{"compound": "dissociation of adsorbed CF2O into adsorbed CF2 and O on Mo(110)", "method": "r2SCAN+rVV10//rev-vdW-DF2", "remark": "not checked against measurements", "ΔE_rxn (species adsorbed separately) [eV]": -1.05}
{"compound": "Ir(111) with 5.9 Cl per nm² on its terrace", "system": "etch step *IrCl2 + *Cl → IrCl3(g) (the Ir is an adatom, and takes Cl from the terrace), 1.02 nm² cell", "method": "rev-vdW-DF2//r2SCAN+rVV10", "remark": "not checked against measurements", "reaction energy to the adsorbed products, before desorption [eV]": -0.26, "energy of reaction forming the adsorbed product, lowest-energy structure found [eV]": -0.33}
{"compound": "bare Si(100), with buckled dimers (p(2×2))", "system": "etch step CH3Cl(g) → CH3 (on 1 Si) + Cl (on 1 Si) (CH3Cl breaking its C-Cl bond), 1.18 nm² cell", "method": "rev-vdW-DF2//r2SCAN+rVV10", "remark": "not checked against measurements; its electronic state is in doubt", "product energy relative to the isolated reactants, at the most favourable site found [eV]": -2.96}
{"compound": "bare Ru(0001)", "system": "reaction [C2H5O]* + Ru(PhEt)(Et-chd) → [C2H5O]Ru(PhEt)* + Et-chd (Ru(PhEt)(Et-chd) = (1-ethyl-1,4-cyclohexadiene)(ethylbenzene)ruthenium) at a full inhibitor layer of ethanol (bound by EtOH → C2H5O* + ½ H2; 5.7 per nm²), 1.57 nm² cell", "method": "optB88-vdW//r2SCAN+rVV10", "remark": "not checked against measurements", "reaction energy between isolated reactants and isolated products [eV]": 2.50}
{"compound": "the reaction Al(CH3)3* → Al(CH3)2* + CH3* on Ni(111)", "method": "r2SCAN+rVV10//rev-vdW-DF2", "remark": "this method puts whole depositions too far uphill", "ΔE_rxn (species adsorbed separately) [eV]": -0.38}
{"compound": "amorphous SiO2 with 4.1 OH per nm²", "system": "reaction O-H* + Hf(MeCp)2Me2 → O-Hf(MeCp)2Me* + CH4 (Hf(MeCp)2Me2 = dimethylbis(methylcyclopentadienyl)hafnium) at a full inhibitor layer of acetic acid (bound by AcOH + OH* → C2H3O2* + H2O; 3.4 per nm²), less one molecule per cell,, 1.45 nm² cell", "method": "rev-vdW-DF2//r2SCAN+rVV10", "remark": "not checked against measurements; one patch of a glass that a learned potential made; the slab has a lower form", "reaction energy before product desorption, relative to the separated reactants [eV]": -2.22}
{"compound": "amorphous fluorinated silicon oxide (SiOF) with 7 at.% fluorine (simulation cell Si36F8O68)", "system": "reaction Si-F + HF → Si-F + HF of one molecule with one Si-F bond, at one 1.59 Å bond picked as typical, with the attacked Si bonded to 1 F and 3 O, and the leaving F to 1 Si", "method": "rev-vdW-DF2 on r2SCAN+rVV10 geometries", "remark": "the same calculation in r2SCAN+rVV10 missed its lab check on reaction energies; the glass is a bond-switching model; an exchange, so it measures only a rearrangement of the glass", "ΔE_rxn (vs. free molecule + empty glass, by-product removed to the gas phase, negative = favourable) [eV]": 0.00}
{"compound": "Si32C16O48H32 model of organosilicate glass (SiCOH) in which one bridge in four is CH2", "system": "reaction Si-O + HF → Si-F + H-O of one molecule with one Si-O bond, mean over 3 typical bonds", "method": "PBE0-D3(BJ) on r2SCAN+rVV10 geometries", "remark": "the same calculation in r2SCAN+rVV10 missed its lab check on reaction energies; the glass is a bond-switching model", "energy of reaction from the separated gas molecule and glass, negative when energetically favored [eV]": 0.48}
{"compound": "reaction Cu(acac)* → Cu(CH3C(O)CHC(CH2)O)* + H* on Cu(111)", "system": "acac: acetylacetonate", "method": "RPBE//rev-vdW-DF2", "remark": "this method puts whole depositions too far uphill", "ΔE_rxn (species adsorbed separately) [eV]": 1.35}
{"compound": "pristine W(110)", "system": "reaction [C2H5S]* + HfCl4 → Cl* + [C2H5S]HfCl3* at a full inhibitor layer of ethanethiol (bound by EtSH → C2H5S* + ½ H2; 6.1 per nm²), less one molecule per cell,, 1.48 nm² cell", "method": "r2SCAN+rVV10", "remark": "not checked against measurements; the separated products may be too high", "reaction energy between isolated reactants and isolated products [eV]": 0.75}
{"compound": "surface reaction cyclo[CH2CH2CH2CHCH2CH2CHCH](ads) → cod(ads) + H(ads) on Rh(111)", "system": "cod: 1,5-cyclooctadiene", "method": "RPBE//rev-vdW-DF2", "remark": "not checked against measurements", "ΔE_rxn (species adsorbed separately) [eV]": -0.24}
{"compound": "the reaction CH3NH* → CH2NH* + H* on Al/Sc-terminated Al3Sc(111)", "method": "optB88-vdW//rev-vdW-DF2", "remark": "not checked against measurements", "ΔE_rxn (species adsorbed separately) [eV]": -0.12}